crystal	system	method	remark	Ea,des of the gaseous product at 250 °C (Arrhenius) [eV]	log10 of the desorption rate constant of the gaseous product in s⁻¹ at 250 °C
amorphous HfO2 with 6.7 OH per nm²	reaction C2H5S* + H2O → EtSH + OH* at a full inhibitor layer of ethanethiol (bound by EtSH + OH* → C2H5S* + H2O; 3.3 per nm²), 1.19 nm² cell, gas at 10 Pa	transition-state theory on HSE06-D3(BJ)//r²SCAN+rVV10	r2SCAN+rVV10 missed its lab check on layers' densities and losses; one patch of a glass that a learned potential made; the reference surface relaxed to a lower form	0.69	10.5